First-principles data

- Y4Si2O7S3 in I41/amd, S on Si's site: r2SCAN with HSE06 band edges (remark: further charges may be stable) (+2/0) defect level above the top of the valence band 1.04 eV, (+2/0) defect level below the bottom of the conduction band 2.49 eV
- diamond cubic Si in Fd-3m, Sn on Si's site next to Zn on Si's site: DFT-HSE06 (remark: shallow levels aren't counted) highest stable charge state 0 e, most negative stable charge state -2 e
- magnesium cyanamide in P6_3/mmc, substitutional O on the N site: r2SCAN with HSE06 band edges (+1/0) defect level above the top of the valence band 3.03 eV, (+1/0) defect level below the bottom of the conduction band 1.94 eV, (0/-1) defect level above the top of the valence band 3.36 eV, (0/-1) defect level below the bottom of the conduction band 1.61 eV
- Cs2O9P2U in Pmmn, substitutional Ba on the Cs site, 4e (0.25, 0.07, 0.48): r2SCAN with HSE06 band edges (remark: further charges may be stable) ZPL (h⁺ capture at q = 0) 2.93 eV, lattice relaxation energy for hole capture by the 0 charge state 0.88 eV, average vibrational quantum for hole capture by a center of charge 0 85 meV, classical hole capture barrier from the configuration coordinate diagram (initial charge 0) 1.20 eV, Eem (radiative h⁺ capture, initial charge 0) 2.05 eV, PL FWHM (300 K, hole capture, initial charge 0) 0.67 eV
- Cu3O4Si in I-42m, (111) surface plane, terminated by O over 2 Cu, 2 O, CuSi and O: DFT-r2SCAN electron work function 5.18 eV
- C6H4Cl2CuN2S in P2_1/m, (100) surface plane, terminated by 2 Cl over C4N2H2S, from the bulk band edges: DFT-HSE06 E_vac − E_VBM 7.73 eV
- Al2EuGe2 in P-3m1, (10-10) surface plane, terminated by half a layer of Eu over AlGe: DFT-r2SCAN γ_surf 1.00 J m-2
- Tl2Cu(SeO4)2·6H2O in P2_1/c: DFT-r2SCAN dNN(H–O) 0.98 Å, dNN(Se–O) 1.64 Å, dNN(Cu–O) 1.95 Å, dNN(Tl–O) 2.86 Å
- O19Ru4Sr7 in C2/m, (100) surface plane, terminated by 2 O over SrO: DFT-r2SCAN γ_surf 0.60 J m-2
- Cd3Er in Cmcm, (010) surface plane, terminated by Cd over Er: DFT-r2SCAN outward shift δz of outer Cd atoms with respect to mid-slab -0.10 Å
- Al7GaO12 in R-3, (01-12) surface plane, terminated by half a layer of O over 4 O and GaAl3, from the bulk band edges: DFT-HSE06 E_vac − E_VBM 9.70 eV
- zinc-blende GaAs in F-43m, Mg on Ga's site next to Si on Ga's site: DFT-HSE06 pair binding energy (energy released on pairing) for (Mg_Ga-Si_Ga)^{0} from Mg_Ga^{-1} + Si_Ga^{+1} 0.32 eV